First-principles data

We ran r2SCAN+rVV10 on Cr2TeO6 (P42/mnm) and found that its largest atomic magnetic moment is 2.35 μ_B, its saturation magnetisation μ_0M_s is 0.00 T and its energy of the lowest non-ferromagnetic order relative to the ferromagnetic state is -39 meV per magnetic atom. In experiments on it, the ordered moment is 2.45 μB (for Cr, 4.2 K).

When monoclinic Rh5B2 (C2/c) is calculated with r2SCAN meta-GGA, the bulk modulus K is 272 GPa.

When zinc(II) selenide (ZnSe) is calculated with the study of doping limits (r2SCAN+rVV10, against HSE06's band edges), the p-type pinning energy relative to the VBM is -0.51 eV and the n-type doping limit (E_CBM − EF) is -0.04 eV.

When the (100) facet of tetragonal LiZrGa2 (P4/mmm) is calculated with r2SCAN meta-GGA, the surface energy σ is 1.3 J/m².